Calculated properties

Crystal  Space group  Method  Result
Hf2MgSc3  P4/mmm, tetragonal  r²SCAN  reflectance at 450 nm 50 %; reflectance at 550 nm 56 %; reflectance at 633 nm 55 %; reflectance at 650 nm 55 %
NbHf2Te2  I4/mmm, tetragonal  r²SCAN+rVV10  average volume of hafnium atoms by Bader partitioning 16.9 Å3; average volume of niobium atoms by Bader partitioning 20.2 Å3; average volume of tellurium atoms by Bader partitioning 33.0 Å3
Ba2RhAuN  P4/mmm  r²SCAN+rVV10  Ba 5p electron count per atom (filled states) 6.0; barium 5p band centre (filled states only, Fermi level at zero) -13.70 eV; Rh 4d electron count per atom (filled states) 8.1; rhodium 4d band centre (filled states only, Fermi level at zero) -2.61 eV; Au 5d electron count per atom (filled states) 9.8; gold 5d band centre (filled states only, Fermi level at zero) -4.54 eV
TcPbNa2Cl8  P2/m, monoclinic  r²SCAN+rVV10  me* (19° from [101]) 22 m_e; me* (21° from [10−1]) 33 m_e
Al5AgTe8  P-42m, tetragonal  r²SCAN+rVV10  distance between the nearest aluminum and tellurium atoms 2.60 Å; distance between the nearest silver and tellurium atoms 2.76 Å
PtRh2V3  Imma, orthorhombic  r²SCAN  net magnetic moment μ 0.1 μ_B/atom
La3AsO3  C2/m, monoclinic  r²SCAN  E_form -3.1 eV atom⁻¹
CaC  C2/m  r²SCAN+rVV10  elastic shear modulus 13.5 GPa; E-modulus 35.5 GPa; lateral contraction ratio ν 0.31; crystallographic density Dx 1.95 g/cc; B 31.7 GPa; elastic anisotropy index Aᵁ 2.3